Computed values

With rev-vdW-DF2, we obtain for the band of the antisymmetric deformation of CH3 bonded to N (mixed with the antisymmetric deformation of CH3 bonded to C; 4 modes per cell) at the reacting site after the step O-H* + Mo(NtBu)2(NMe2)2 → O-Mo(NtBu)2(NMe2)* + HNMe2 on α-cristobalite SiO2(101) with 4.9 single silanols per nm² (1.6 nm² cell) (remark: such values missed their lab check in r2SCAN+rVV10; the product may have lower forms) an intensity-weighted band center in the harmonic approximation of 1433 1/cm. Calculations on gaseous MoHCl (name: chlorohydridomolybdenum) with B2GP-PLYP-D3(BJ)//ωB97X-D3(BJ) (remark: not checked against measurements) yield an ionisation energy (vertical) of 8.61 eV, an adiabatic ionization potential with rearrangement of the cation of 8.09 eV, an EA_v of 1.01 eV, an adiabatic electron affinity EA_ad of 1.74 eV and a VDE of the anion of 2.50 eV. Calculations on SiH3SiH2 adsorbed on Mo(110) precovered with 8.9 Cl per nm² (1.12 nm² cell) with r²SCAN+rVV10//rev-vdW-DF2 (remark: the same calculation in rev-vdW-DF2 missed its lab check on clean surfaces; an adsorbed state may be short-lived) yield a formation energy relative to SiH4(g) and H2(g) of 0.09 eV and a change in adsorption energy relative to the clean surface (positive = weaker binding) of 2.56 eV. With HSE06 ΔSCF on r²SCAN geometries, we obtain for a Ga atom (neighbours O at 1.83, 1.83, 1.92 and 2.02 Å; nearest metal Zn at 2.89 Å; 2.49 Å from the defect) at an O vacancy (charge +2; the missing O was bonded to 1 In and 3 Ga; nearest metals Ga at 2.2 Å, In at 2.3 Å, Ga at 2.5 Å, Ga at 2.6 Å and Ga at 3.0 Å) in amorphous 1:3:2 indium-gallium-zinc oxide (remark: not checked against measurements; a learned potential made the glass; without the cell's charged background, about 0.2 eV higher per unit of positive charge) a ΔE_B(Ga 2p) with respect to the pristine-film Ga average of 0.59 eV. Calculations on a free-standing (010) film of 6 cation layers cut from polar orthorhombic (Pca21) HfO2 (polar axis c, with 4 H2O taken up on each face per 26 Å² cell) with r²SCAN+rVV10 (remark: not checked against measurements) yield an energy with respect to the bulk monoclinic (P21/c) phase and isolated H2O at 0 K of -242.8 meV per cation and a polymorph energy of the bulk from which the slab was cut, measured from the monoclinic (P21/c) bulk of 44.8 meV per cation. With harmonic transition-state theory on r²SCAN+rVV10//rev-vdW-DF2, we obtain for Ti(NH2)F3* + H* -> Ti(NH2)F2* + HF* on N/Ti-terminated TiN (100) (remark: the same calculation in rev-vdW-DF2 missed its lab check on barriers; freeing the products takes more than this barrier; a reactant or product has no intact minimum) a log10 of the forward rate coefficient in s⁻¹ per surface site at 200 °C, for unit coverages of the reactants of -14.8, a log10 of the forward rate coefficient in s⁻¹ per surface site at 300 °C, for unit coverages of the reactants of -9.8 and a log10 of the forward rate coefficient in s⁻¹ per surface site at 400 °C, for unit coverages of the reactants of -6.3. With scalar-relativistic r²SCAN, we obtain for an isolated system of one neutral arsenic atom and one neutral iridium atom (lowest electronic state found, classical scattering by the repulsive part of the potential, As striking Ir at rest, by laboratory energy) (remark: not checked against measurements) a S_n at 139 eV of 261 eV Å², a S_n at 417 eV of 518 eV Å², a S_n at 1390 eV of 979 eV Å² and a S_n at 4169 eV of 1640 eV Å². Calculations on the gas-phase dissociative electron attachment e⁻ + SiCl2(OMe) → SiCl(OMe) + Cl⁻ with ωB97M-V//ωB97X-D3(BJ) (remark: not checked against measurements) yield a thermochemical onset at 0 K of -1.03 eV.